First-principles data

Compound; Symmetry; Method; Lowest optical phonon frequency at Γ (imaginary shown as negative) [cm-1]; Mean high-frequency relative permittivity; Long-wavelength index of refraction (isotropic average)
ZrTi2O6; Cm; DFT (r2SCAN); 100.2; 5.390; 2.322